First-principles data

Mg2SSe [R-3m]; MVS; calculated band gap: 3.1 eV
CsK<sub>2</sub>InCl<sub>6</sub> [R3], +1% isotropic strain within the (0001) plane; LDA; calculated band gap: 3.6 eV
ordered Hg<sub>0.25</sub>Zn<sub>0.75</sub>Se<sub>0.25</sub>Te<sub>0.75</sub> [Pmm2]; HSE06; calculated band gap: 1.2 eV
W<sub>2</sub>Ru<sub>5</sub>Ir [Amm2]; HSE06; calculated band gap: 0.0 eV
ZrCu<sub>2</sub>Si<sub>2</sub> [I4/mmm]; HSE06; calculated band gap: 0.0 eV
YPdCu<sub>4</sub> [R3m], in the unit cell of YPdAu<sub>4</sub>; r²SCAN; calculated band gap: 0.0 eV
InAlPAs [Pmm2], -3.6% biaxial strain in the (010) plane, other dimensions held; BEEF-vdW; calculated band gap: 1.1 eV
HfTiSi [I4/mmm]; HSE03; calculated band gap: 0.0 eV
ScGaCo<sub>2</sub> [I4/mmm]; PBEsol+DMFT; calculated band gap: 0.0 eV
Ti3Rh [Fm-3m]; r2SCAN-L (remark: not the ground state); calculated band gap: 0.0 eV
ordered Hf<sub>0.5</sub>Zr<sub>1.5</sub>CN [Cmmm]; BEEF-vdW; calculated band gap: 0.0 eV
CoAuAg<sub>2</sub> [R3m], in the unit cell of PtAuAg<sub>2</sub>; HSE06; calculated band gap: 0.0 eV
hexagonal Li3Sb [P63/mmc]; LDA; calculated band gap: 0.4 eV [measured: band gap = 1.0 eV (hexagonal, n-type)]
TiAgZnAl [Pmmm]; r²SCAN; calculated band gap: 0.0 eV
ordered Ga<sub>0.6</sub>In<sub>0.4</sub>Bi [I-4m2], +2.4% isotropic strain within the (100) plane; optB88-vdW; calculated band gap: 0.0 eV
ordered In<sub>0.8</sub>Al<sub>0.2</sub>N [Imm2]; HSE06; calculated band gap: 1.0 eV
Hf2RuRh [Fm-3m]; LDA (VWN); calculated band gap: 0.0 eV
Ga3AlP2Sb2 [R3m], -2.4% uniaxial strain along [11-20]; r²SCAN; calculated band gap: 0.0 eV
ZrSi<sub>2</sub>O<sub>6</sub> [Cm], in the unit cell of ZrTi<sub>2</sub>O<sub>6</sub>; OFR2; calculated band gap: 3.3 eV
VMoSSe3 [P3m1]; HSE06+D3(BJ); calculated band gap: 0.4 eV
SrPbBr4 [P2/m]; M06-HF; calculated band gap: 9.1 eV
W<sub>3</sub>VCN [Imm2]; optB86b-vdW; calculated band gap: 0.0 eV
TaTi<sub>2</sub>Ru [P4/mmm]; HISS; calculated band gap: 0.0 eV
Ti2Se [P63/mmc], on the lattice of Zr2Se; r²SCAN; calculated band gap: 0.0 eV
InGaSe2 [Cc]; GW (G₀W₀@HSE06); calculated band gap: 1.7 eV
Sn<sub>3</sub>Ge<sub>4</sub>C [P3m1], uniaxial [0001] strain of -1%; PBEsol+D3(BJ); calculated band gap: 0.0 eV
Sc2InAlN4 [P2/m]; DSH; calculated band gap: 2.9 eV
Ti<sub>5</sub>Ir<sub>3</sub> [P4/mmm]; HISS; calculated band gap: 0.0 eV
NbAu<sub>3</sub> [P6<sub>3</sub>/mmc]; r2SCAN+SOC; calculated band gap: 0.0 eV
HfAlC<sub>2</sub> [P4/mmm], uniaxial [001] strain of +1.2%; MS0; calculated band gap: 0.0 eV
BaPbTi<sub>3</sub>O<sub>8</sub> [Cm]; DD-r2SCANH; calculated band gap: 4.3 eV
In<sub>5</sub>AlP<sub>4</sub>As<sub>2</sub> [P3m1], +0.8% isotropic strain within the (0001) plane; HSE06; calculated band gap: 1.2 eV